DFT results

1. HfAg(001) (P4/nmm), 13.1 Å thick film: HSE06 calculated band gap 0.00 eV
2. SnFBr (P21/m), sheet, 2 layers: rVV10 calculated band gap 3.21 eV